Ge dangling bond bonded to two Si atoms and one Ge atom near the interface between SiO<sub>2</sub> and fully relaxed Si<sub>0.75</sub>Ge<sub>0.25</sub>(001), 0.9 Å into the Si0.75Ge0.25 from interface 1, total charge 0, reaction: Ge• + HF → Ge-F + H by HISS (remark: one path at one site in one model; the released atom ends up bonded, not free; the products have a lower arrangement; not checked against measurements) → final-state energy relative to the isolated neutral dangling bond and gas-phase HF 0.51 eV